When the reaction Cu* + Cl* + CF3COOH(g) → Cu(CF3COO)* + HCl(g) at a top Cu atom (originally bonded to 4 Cl) on CuCl2 (001) surface (1.67 nm² cell) is calculated with r²SCAN+rVV10 (remark: not checked against measurements; a lower magnetic state may exist), the reaction energy of the ligand's uptake is 0.60 eV. We ran rev-vdW-DF2 on an ordered monolayer of the thiol C18H38S (R-SH → RS* + ½ H2, R = octadecyl) on bare Ru(0001) (5.29 molecules per nm², 1 per cell) (remark: this kind of calculation missed its lab check; such changes were mostly too negative) and found that its WF shift vs. uncoated substrate is -2.49 eV. We ran r²SCAN+rVV10 on rescaled rev-vdW-DF2 geometries on Zr substituted for one N atom in the top plane of the N-terminated ε-TaN(10-11) surface (Zr relaxes off the site) (remark: the same calculation in rev-vdW-DF2 missed its lab check on pure metals; reference state: metastable, as a structure with a displaced host atom lies over 1 eV lower) and found that its segregation energy E_seg with respect to the same type of site at a depth of 4.8 Å (negative if this site is favoured) is -8.56 eV. We ran harmonic transition-state theory on rev-vdW-DF2 on Ni(iPr-amd)2(ads) → Ni(CH3CH(CH2)NC(CH3)NCH(CH3)CH3)(iPr-amd)(ads) + H(ads) on CH3-precovered (2.4 per nm²) Al/Ni-terminated NiAl(110) (1.64 nm² cell, iPr-amd: N,N'-diisopropylacetamidinate) (remark: this method missed its lab check on clean surfaces' barriers; DFT didn't follow the whole path; may be too fast, as any rise to the separated fragments isn't counted) and found that its log10 k_fwd (s⁻¹) at 200 °C is 4.2, its log10 k_fwd (s⁻¹) at 300 °C is 5.8 and its log10 k_fwd (s⁻¹) at 400 °C is 7.0. When a Ti atom (bonded to 3 N at 2.09 to 2.13 Å and 2 O at 2.11 to 2.27 Å; bonded to the added O; in the electrode's outer plane that the polarization points towards) at interstitial O (1.4 Å outside the electrode's outer plane that the polarization points towards) in a stack of o-phase Hf0.5Zr0.5O2 MIM stack with TiN(111) as both electrodes is calculated with r2SCAN (remark: one small model of the interface; the stack's own moments are left out), the Bader charge on Ti in the ground state is 1.40 e. When the reaction Cu* + Br* + NH3(g) → Cu vacancy + CuBr(NH3)(g) at a top Cu atom (originally bonded to 3 Br) on CuBr (110) surface (1.78 nm² cell) is calculated with ωB97M-V//r²SCAN+rVV10 (remark: not checked against measurements; the whole slab distorted, so it may not be the real surface), the ΔE_overall per atom removed is 1.09 eV. When the reaction Si-H + H2 → Si-H + H2 of one molecule with one Si-H bond in silicon-rich hydrogenated amorphous silicon nitride (SiN:H) with 13% H (modelled as Si52N56H16) (at one 1.48 Å bond picked as typical, with the attacked Si bonded to 1 H and 3 N, and the leaving H to 1 Si, at the transition state) is calculated with r²SCAN+rVV10 (remark: the glass is a bond-switching model; other bonds change too), the net charge on the attacked Si by Bader partitioning is 3.05 e, the Bader charge q(H) of the leaving atom is -0.41 e, the Bader effective charge of the attacking H atom from the molecule is -0.46 e and the AIM charge on the hydrogen atom being transferred is 0.09 e. We ran r²SCAN+rVV10 on a wurtzite AlN(0001) capacitor with short-circuited Pt(111) electrodes (8 cation planes thick, fcc Pt strained to fit the film, single domain, with 1/3 F added for each outermost cation at its top interface, at the bottom electrode) (remark: this method missed its lab check; an electrode reconstructed; an interface reacted; includes any change in the interface's bonding) and found that its switching-induced shift of the electron injection barrier (P away from minus toward the electrode) is -0.08 eV and its effective charge-screening length l_eff is -0.003 Å.